With HSE06 at r2SCAN's lattice, we obtain for the (N_i–Si_Hf) defect complex in monoclinic HfO2 (charge state +2, C1 symmetry) an average N–O bond length over 2 bonds to the defect N of 1.302 Å and an average Si–O bond length over 2 bonds to the defect Si of 1.655 Å.